DFT results

1. CoNiAgIr (Pmm2), -0.5% uniaxial strain along [010]: PBEsol DOS within ~0.2 eV of E$_F$ 1.399 states/eV per atom, mean magnitude of the group velocity on the Fermi surface 2.060 10⁵ m/s, spin polarization around the Fermi energy -36.58 %, highest spin moment of any atom 1.641 μ_B, strain energy E$_s$ 0.345 meV atom⁻¹, σ (uniaxial, tension positive) -1.344 GPa
2. MoTi$_3$N$_4$ (Pmmm): r2SCAN+SOC DOS within ~0.2 eV of E$_F$ 0.494 states/eV per atom
3. AuAsTe$_4$ (C2/m), -0.75% uniaxial strain along [100]: optB86b-vdW DOS within ~0.2 eV of E$_F$ 0.475 states/eV per atom
4. Al$_2$B$_3$As$_3$Sb$_2$ (Imm2): MS1 DOS within ~0.2 eV of E$_F$ 0.038 states/eV per atom
5. SnGe (P6$_3$mc), +1% uniaxial strain along [0001]: HSE06 DOS within ~0.2 eV of E$_F$ 0.007 states/eV per atom
6. CsCl-type TiCo, +1% biaxial strain in the (110) plane: PBEsol DOS within ~0.2 eV of E$_F$ 1.054 states/eV per atom, mean magnitude of the group velocity on the Fermi surface 3.169 10⁵ m/s, spin polarization around the Fermi energy 20.29 %, highest spin moment of any atom 0.843 μ_B, strain energy E$_s$ 2.102 meV atom⁻¹, mean in-plane stress σ$_∥$ (positive = tensile) 2.668 GPa
7. Y3Fe2Mg (P4/mmm): r2SCAN (remark: doubtful: it relaxed to a cell whose proportions differ from the given one's by over 8%) DOS within ~0.2 eV of E$_F$ 0.915 states/eV per atom, spin polarization around the Fermi energy -15.91 %, shear modulus (VRH average) 30.88 GPa, E$_{Hill}$ 77.03 GPa, C11 93.54 GPa, C12 40.40 GPa
8. SrAuSb (P$\bar{6}$m2), +1.6% uniaxial strain along [11-20], other dimensions held: HSE06 DOS within ~0.2 eV of E$_F$ 0.053 states/eV per atom, strain energy E$_s$ 2.772 meV atom⁻¹, σ (uniaxial, tension positive) 1.966 GPa
9. InGa$_2$AsBi$_2$ (I$\bar{4}$m2): HSE06 DOS within ~0.2 eV of E$_F$ 0.022 states/eV per atom
10. CaAgAl6 (P4/mmm): r2SCAN-L DOS within ~0.2 eV of E$_F$ 0.186 states/eV per atom
11. SrYAl$_4$ (F$\bar{4}$3m), +1% biaxial strain in the (110) plane: PBEsol DOS within ~0.2 eV of E$_F$ 0.577 states/eV per atom, strain energy E$_s$ 1.892 meV atom⁻¹, mean in-plane stress σ$_∥$ (positive = tensile) 1.394 GPa
12. B$_3$AlNSb$_3$ (R3m): r2SCAN DOS within ~0.2 eV of E$_F$ 0.238 states/eV per atom
13. Al$_3$N$_2$As (P3m1): MS2 DOS within ~0.2 eV of E$_F$ 0.169 states/eV per atom
14. Mn$_2$CoSn (F$\bar{4}$3m), -1.2% uniaxial strain along [111]: r2SCAN DOS within ~0.2 eV of E$_F$ 0.252 states/eV per atom, mean magnitude of the group velocity on the Fermi surface 6.957 10⁵ m/s, spin polarization around the Fermi energy 29.73 %, highest spin moment of any atom 3.909 μ_B, strain energy E$_s$ 1.356 meV atom⁻¹, σ (uniaxial, tension positive) -2.526 GPa
15. ScZr$_3$N$_4$ (Cmmm): OFR2 DOS within ~0.2 eV of E$_F$ 0.293 states/eV per atom
16. SrGa$_3$Al$_4$ (P4/mmm): vdW-DF-cx DOS within ~0.2 eV of E$_F$ 0.238 states/eV per atom
17. Ti2Zr3WC3 (P3m1): r2SCAN DOS within ~0.2 eV of E$_F$ 0.745 states/eV per atom
18. Mg2NbPd3 (P4/mmm), +2% biaxial strain in the (100) plane: r2SCAN+rVV10 DOS within ~0.2 eV of E$_F$ 0.419 states/eV per atom
19. ScTaC2 (R3m): OFR2 DOS within ~0.2 eV of E$_F$ 0.303 states/eV per atom, mean magnitude of the group velocity on the Fermi surface 2.256 10⁵ m/s
20. Pt$_5$InAl$_4$ (P4/mmm), on the lattice of Rh5InAl4: r2SCAN+SOC DOS within ~0.2 eV of E$_F$ 0.307 states/eV per atom
21. LaTiSiGe$_2$ (I$\bar{4}$m2), on the lattice of LaTiAlGe2: HSE06 DOS within ~0.2 eV of E$_F$ 0.776 states/eV per atom
22. SrAuAg (P$\bar{6}$m2): PBEsol DOS within ~0.2 eV of E$_F$ 0.337 states/eV per atom, mean magnitude of the group velocity on the Fermi surface 7.383 10⁵ m/s, shear modulus (VRH average) 18.55 GPa, E$_{Hill}$ 49.73 GPa, C11 104.7 GPa, C12 74.71 GPa
23. Cu4SSeTe2 (P3m1), under biaxial strain of +3% in the (10-10) plane: SCAN+rVV10 DOS within ~0.2 eV of E$_F$ 0.719 states/eV per atom
24. MgYPdAu (F$\bar{4}$3m): PBEsol DOS within ~0.2 eV of E$_F$ 0.564 states/eV per atom, mean magnitude of the group velocity on the Fermi surface 6.837 10⁵ m/s, shear modulus (VRH average) 20.81 GPa, E$_{Hill}$ 58.26 GPa, C11 126.0 GPa, C12 82.21 GPa